Q: What does r2SCAN give for Cl substituting for Co at the Σ9 (221)[1-10] symmetric tilt grain boundary in fluorite CoSi2 (0.79 solute atoms per nm²)?
A: The minimum Cl-Si internuclear distance is 2.33 Å, the Bader charge of the Cl solute is -0.88 e and the normal expansion relative to the clean grain boundary is 0.08 Å.